Calculated properties

| Compound | Case | Method | Remark | O 1s XPS chemical shift referenced to the O atom bonded to Mo in the free MoO2Cl2 molecule [eV] |
|---|---|---|---|---|
| InGaZnO4 (amorphous, 6.9 surface OH per nm²) | O atom (in HMoO3; bonded to Mo; accepting an H bond from O) of the adsorbed product of the step O-MoO2Cl* + H2O → O-MoO2(OH)* + HCl (earlier: MoO2Cl2 binds at O-H and loses Cl as HCl), coverage 0.86 per nm² | HSE06 ΔSCF on r2SCAN+rVV10 geometries | not checked against measurements; one small patch, and a learned potential made the glass; the surface is metastable, as it has a lower form; the product may have lower forms | -2.26 |